Computed values

Aurivillius-phase SrBi2Ta2O9 (space group Cmc21, No. 36), Ta-site Mo (MoTa), growth conditions chosen to minimise the dopant's formation energy, chemical potentials of -2.77 eV (Mo) and -5.82 eV (Ta) referenced to the elements / r²SCAN with HSE06 band edges (remark: not checked against measurements) / formation energy at the VBM for charge state +1 -1.94 eV / formation energy at the VBM for charge state 0 0.72 eV / formation energy at the VBM for charge state -1 4.23 eV / energy of defect formation with the Fermi level at the gap centre -0.06 eV
InAl3As4 (space group P-43m, No. 215), As-site Ge (GeAs), ordered alloy, chemical potentials referenced to the elemental phases / HSE06 (remark: not converged with the cell's size; not checked against measurements) / formation energy at the VBM for charge state +1 2.12 eV
Zn4SeS3 (space group P-43m), Li on Zn's site, an ordered alloy, in the growth that favours it most, with chemical potentials relative to the elements of -2.15 eV for Li and -1.7 eV for Zn / r²SCAN with HSE06 band edges (remark: not checked against measurements) / formation energy at the VBM for charge state +1 1.33 eV / formation energy at the VBM for charge state 0 1.16 eV / formation energy at the VBM for charge state -1 1.52 eV / energy of defect formation with the Fermi level at the gap centre 0.00 eV
zinc-blende ZnS, Zn-site Ti (TiZn), growth conditions chosen to minimise the dopant's formation energy, chemical potentials of -1.35 eV (Ti) and 0 eV (Zn) referenced to the elements / r²SCAN with HSE06 band edges (remark: not checked against measurements) / formation energy at the VBM for charge state +2 -1.54 eV / formation energy at the VBM for charge state +1 -0.59 eV / formation energy at the VBM for charge state 0 1.35 eV / formation energy at the VBM for charge state -1 5.38 eV / energy of defect formation with the Fermi level at the gap centre 1.09 eV
cubic SrTiO3 (space group Pm-3m), Ir on Ti's site, in the growth that favours it most, with chemical potentials relative to the elements of -0.79 eV for Ir and -8.76 eV for Ti / r²SCAN with HSE06 band edges (remark: not converged with the cell's size; not checked against measurements) / formation energy at the VBM for charge state +3 -3.99 eV
MgZnSe2 (space group P-4m2, No. 115), W at an interstitial site (W_i), ordered alloy, at the chemical-potential limit that minimizes the defect formation energy, μ_W = 0 eV referenced to the element / r²SCAN+rVV10 with HSE06 band edges (remark: a lower state may be missing; not checked against measurements) / formation energy at the VBM for charge state +2 2.20 eV / formation energy at the VBM for charge state +1 3.92 eV / formation energy at the VBM for charge state 0 6.49 eV / formation energy at the VBM for charge state -1 9.29 eV / energy of defect formation with the Fermi level at the gap centre 5.14 eV
galena (PbS) (space group Fm-3m, No. 225), Pb-site Ta (TaPb), growth conditions chosen to minimise the dopant's formation energy, chemical potentials of -1.4 eV (Ta) and 0 eV (Pb) referenced to the elements / r²SCAN+rVV10 with HSE06 band edges + a hydrogenic model with r²SCAN's band mass (remark: not checked against measurements) / formation energy at the VBM for charge state +2 0.22 eV / formation energy at the VBM for charge state +1 1.02 eV / formation energy at the VBM for charge state 0 1.82 eV
ZrSiO4 (space group I41/amd, No. 141), Zr-site Ce (CeZr), growth conditions chosen to minimise the dopant's formation energy, chemical potentials of -8.97 eV (Ce) and -9.29 eV (Zr) referenced to the elements / r²SCAN with HSE06 band edges (remark: not checked against measurements) / formation energy at the VBM for charge state 0 0.61 eV / formation energy at the VBM for charge state -1 4.69 eV / energy of defect formation with the Fermi level at the gap centre 0.61 eV
corundum-type Ga2O3, Ag at an interstitial site (Ag_i), under the most favourable growth conditions for the dopant, Δμ_Ag = 0 eV relative to the elemental phase / r²SCAN with HSE06 band edges (remark: a lower state may be missing; not checked against measurements) / formation energy at the VBM for charge state +2 1.02 eV / formation energy at the VBM for charge state +1 3.01 eV / energy of defect formation with the Fermi level at the gap centre 5.33 eV
InAl7N8 (space group Cm), interstitial Au, an ordered alloy, with chemical potentials relative to the elements of -0.94 eV for Au / r²SCAN with HSE06 band edges (remark: a lower state may be missing; an unsure finite-size correction; not checked against measurements) / formation energy at the VBM for charge state +4 5.38 eV / formation energy at the VBM for charge state +3 5.44 eV / formation energy at the VBM for charge state +2 5.76 eV
2H-WSe2, Pt at an interstitial site (Pt_i), under the most favourable growth conditions for the dopant, Δμ_Pt = -0.19 eV relative to the elemental phase / r²SCAN+rVV10 with HSE06 band edges (remark: a lower state may be missing; not checked against measurements) / formation energy at the VBM for charge state -1 4.57 eV
ScAl7N8 (space group Cm), Cd on Al's site, an ordered alloy, on the 2a site with 4 N neighbours at a mean 1.91 Å, in the growth that favours it most, with chemical potentials relative to the elements of 0 eV for Cd and -2.23 eV for Al / r²SCAN with HSE06 band edges (remark: the host itself is unstable; the chemical potentials are unsure; not converged with the cell's size; not checked against measurements) / formation energy at the VBM for charge state +1 4.39 eV / formation energy at the VBM for charge state 0 3.70 eV / formation energy at the VBM for charge state -1 4.89 eV / formation energy at the VBM for charge state -2 10.68 eV / energy of defect formation with the Fermi level at the gap centre 2.22 eV